At the EAM (force field) level, Zr6PtPd (#139) shows a Hill-averaged shear modulus G_H of 23.94 GPa, an E_Hill of 67.32 GPa, a stiffness matrix element C11 of 171.8 GPa, a stiffness matrix element C12 of 66.66 GPa, a stiffness matrix element C13 of 118.5 GPa and a stiffness matrix element C33 of 126.3 GPa.
At the DFT-HSE06 level, the (11-20) surface of MgHf2C (R3m) (9.8 Å film) (remark: doubtful: it includes the strain energy of another functional's geometry) shows a surface energy γ of 2.08 J m⁻².
At the DFT-r2SCAN level, the (0001) Fe3Ni surface (#166) (film 5.7 angstroms in thickness) shows a nearest-neighbor distance averaged over all atoms of 2.368 angstrom, a vertical distance between the film's topmost and bottommost nuclei of 4.673 angstrom and a separation of the closest pair of atoms of 2.316 angstrom.
At the DFT-r2SCAN level, a neutral scandium-on-copper antisite defect (Sc_Cu) in ScPdCu (#63) (36-atom simulation cell) shows an average outward relaxation of the first-neighbor shell around the defect of 0.094 angstrom and a largest displacement of a host atom of 0.183 angstrom.
According to DFT-r2SCAN, W substituting for Cr in La2CrAl3 (P63/mmc) (1 in 6) has a DOS near E_F (about ±0.4 eV) of 0.588 states/eV per atom, a near-E_F spin polarization of -3.46 %, a total magnetization of the cell of 15.26 μ_B and a largest on-site spin moment of 3.705 μ_B.
At the DFT-r2SCAN level, a neutral vacant germanium site (Vac_Ge) (site 2 of 7) in ordered Ge0.875Si0.125 (#6) (32-atom simulation cell) (remark: doubtful: the moment doesn't fit the electron count, so bands are partly filled on this k-mesh) shows a total magnetization of the cell of 0.518 μ_B and a largest on-site spin moment of 0.205 μ_B.
According to DFT-HSE06, the (001) surface of HfB12 (Fm-3m) (3.7 Å film) (remark: doubtful) has a WF of 6.12 eV.
At the DFT-PBEsol level, the (100) surface of CdHgZnS3 (P21) (18.1 Å film) shows a CBM depth below vacuum of 4.63 eV.
At the r²SCAN+rVV10 level, a neutral iron-on-magnesium antisite defect (Fe_Mg) (site 2 of 2) in Mg2FeRh4Ge (#123) (32-atom simulation cell, with respect to the elemental phases) shows a defect formation enthalpy ΔH_f of 0.59 eV.
According to HLE16, the (100) surface of HgZnSe2 (Pna21) (10.7 Å film) has a valence band maximum below the vacuum level of 7.13 eV.
According to SG4, the (11-20) RaGaAs surface (#156) (film 13.1 angstroms in thickness) (remark: doubtful: the gap is so narrow that the bands may be crossed or inverted) has a calculated VBM–CBM gap of 0.12 eV.
According to DFT-PBEsol, ordered LaAs0.8Sb0.2 (#71) has a DOS near E_F (about ±0.4 eV) of 0.213 states/eV per atom.
At the DFT-PBEsol level, a neutral vacant germanium site (Vac_Ge) (site 2 of 2) in ordered Ge0.375Si0.625 (#115) (supercell size: 32 atoms, chemical potential limit: Ge-rich) shows a defect formation enthalpy ΔH_f of 3.30 eV.
At the N12 level, the (100) CuAl11 surface (#12) (film 14.5 angstroms in thickness) shows a WF of 3.87 eV.
According to AM05, substitutional silver on the indium site (Ag_In) in monoclinic indium niobate (with 25% silver) (remark: doubtful: the moment doesn't fit the electron count, so bands are partly filled on this k-mesh) has a calculated max. energy gap near E_F of 2.155 eV and a calculated energy separation between the highest filled and lowest empty states of 0.000 eV.
At the DFT-HSE06 level, Na substituting for W in ZnWO4 (P2/c) (1 in 4) shows a unit cell dimension a of 4.808 angstrom, a cell length b of 5.898 angstrom, a c-axis length of 5.069 angstrom, a mean distance between the dopant and its 6 nearest neighbours of 2.324 angstrom and a volumetric strain based on volume per atom of 8.471 %.